DFT results

According to r2SCAN, a Nb_Ni center in 2H-BaNiO3 (1 in 6) has a net spin moment of the cell of 1 μB and a largest spin moment on one atom of 0.467 μB.
At the HISS level, the ordered In0.25Al0.75P0.25As0.75(11-20) surface (P3m1, trigonal) (4.0 Å film) shows an ionization potential of 6.39 eV.
At the r2SCAN level, a Cd_Ag center in AgAl7 (Fm-3m, cubic) (1 in 4) (remark: doubtful) shows a density of states within about 0.4 eV of the Fermi level of 0.316 states/eV per atom.
According to PET-OMAD-S (machine-learned potential), CsKMgTe2 (C2/m, monoclinic) has a bulk modulus of 12 GPa.
At the PBEsol level, the Cr2Si2Yb(100) surface (I4/mmm, tetragonal) (7.4 Å film) (remark: doubtful) shows a mean distance to the nearest neighbour of 2.495 Å, a distance between the film's outermost nuclei of 6.020 Å and a shortest distance between two atoms of 2.373 Å.
At the PBEsol level, a Ge_As center in Ag2AsCuSe4 (I-4, tetragonal) (1 in 5) shows a theoretical gap between filled and empty levels of 0.000 eV.
According to r2SCAN, a V_Cu (q = 0) center (site 3 of 5) in Cu7Ni (P2/m, monoclinic) (32-atom cell, Ni-rich) has a formation energy of 1.48 eV.
According to DD-RSH-CAM, a P_i (q = 0) center in BPSe4 (I-4, tetragonal) (30-atom cell) (remark: doubtful: the run may have ended in a false, metastable or unconverged electronic or spin state) has a theoretical widest gap near the Fermi level of 1.415 eV, a theoretical gap between filled and empty levels of 0.000 eV, a net spin moment of the cell of 0.000 μB and a largest spin moment on one atom of 0.000 μB.
According to HSE06, In4PdPt2 (R-3m, rhombohedral) (remark: doubtful: it includes the strain energy of another functional's geometry) has a formation energy of -0.57 eV per atom.
At the r2SCAN level, a F_i (q = 0) center in Ga2N4ScY (P2/m, monoclinic) (32-atom cell) shows a theoretical widest gap near the Fermi level of 1.446 eV and a theoretical gap between filled and empty levels of 0.000 eV.
At the N12-SX level, Sb substituting for Se (site 4 of 6) in a sheet of PdZrWSe6 (1 in 18) (remark: doubtful) shows a work function of 5.40 eV.
According to PBEsol, the (010) surface of AgBi2S3Cl (P21/m) (4.0 Å film) has an ionization potential of 5.43 eV.
According to r2SCAN, CN3Ti4 (Cmmm, orthorhombic) has a lattice constant a of 6.028 Å, a lattice constant b of 8.531 Å and a lattice constant c of 3.011 Å.
At the HSE06 level, a V_Zn (q = 0) center (next to 6 Hf, 3 In and 2 Zn) in Hf2InZn3 (Fmmm, orthorhombic) (36-atom cell) shows a density of states within about 0.4 eV of the Fermi level of 0.414 states/eV per atom.
According to PBEsol, the (110) surface of RhPt4Al5 (P4/m) (14.3 Å film) has a theoretical band gap of 0.00 eV.
At the PBEsol+DMFT level, a V_Nb (q = 0) center in HfMn2Nb (Fm-3m, cubic) (32-atom cell) shows a largest lasting moment of a d shell in the paramagnet of 0.681 μB and a largest instantaneous moment of a d shell of 2.013 μB.
At the HSE06 level, the Al3Cr(0001) surface (P63/mmc, hexagonal) (4.5 Å film) shows a density of states within about 0.2 eV of the Fermi level of 0.376 states/eV per atom, a spin polarisation near the Fermi level of -54.25 % and a largest spin moment on one atom of 3.718 μB.
At the r2SCAN level, the CCaNNi(100) surface (P4/nmm, tetragonal) (5.1 Å film) shows a work function of 3.03 eV.
According to r2SCAN+D3(BJ), a sheet of V2O5 (C2/m) (1 layer) has a formation energy of -2.36 eV per atom.
According to LDA, C8Mg7N16Y (P2/m, monoclinic) (far pair) (remark: doubtful: it includes the strain energy of another functional's geometry) has an interaction energy of the pair (negative for attraction) of -0.038 eV.
According to PBEsol, a V_N (q = 0) center (next to 2 Mo and 4 Zr) in C2MoN2Zr3 (P1, triclinic) (32-atom cell, from the pure elements) has a formation energy of 1.84 eV.
According to HISS, Pt substituting for Si in CsCl-type RuSi (Pm-3m) (1 in 16) has a density of states within about 0.4 eV of the Fermi level of 0.157 states/eV per atom.
According to r2SCAN, the CoGa3Hf3(001) surface (C2/m, monoclinic) (12.4 Å film) has a mean distance to the nearest neighbour of 2.551 Å, a distance between the film's outermost nuclei of 10.87 Å and a shortest distance between two atoms of 2.342 Å.
At the PBEsol level, the (100) surface of SrRh2Zn2 (I4/mmm) (6.4 Å film) shows a density of states within about 0.2 eV of the Fermi level of 0.935 states/eV per atom.
According to r2SCAN, the As3Ga2In(100) surface (C2, monoclinic) (18.4 Å film) has an ionization potential of 5.06 eV.
According to LDA, an O_i (q = 0) center in GaPd2SrZn (I-4m2, tetragonal) (25-atom cell, from the pure elements) (remark: doubtful: it includes the strain energy of another functional's geometry) has a formation energy of -3.21 eV.
According to HSE06, the CuGa2Ni3Zr2(11-20) surface (P3m1, trigonal) (6.1 Å film) (remark: doubtful: it includes the strain energy of another functional's geometry) has a surface energy of 2.03 J/m².
At the HSE06 level, S2SbSc4Te (P2/m, monoclinic) shows a theoretical band gap of 0.00 eV.
At the LDA level, a (110) film of PdNi4 (about 9 Å thick ({100} on the underlying cubic axes), with Au for the outermost Pd) shows a work function of 5.20 eV.
According to HSE06, a slab cut parallel to the (100) plane of CuKO2 (about 9 Å thick, with Cs for the outermost K) has an electron affinity of 1.90 eV.
According to PBEsol, CuHfRhZn (F-43m, cubic) (remark: without LO-TO splitting) has a highest zone-center phonon frequency of 183 cm⁻¹.
At the HSE06 level, the IrPtSi2Y(100) surface (P4/nmm, tetragonal) (6.1 Å film) shows a work function of 4.32 eV.